[DFT-r2SCAN] CuBC4N4 [P-43m], Hf substituting for Cu, 1 in 4: lattice constant a = 5.434 Å, mean distance from the doped site to its 4 nearest neighbours = 2.065 Å, change in volume per atom = 2.752 %
[optB88-vdW] monoclinic Si8Ge3C3Sn2 [Pm] (remark: doubtful: it includes the strain energy of another functional's geometry): formation energy = 0.38 eV per atom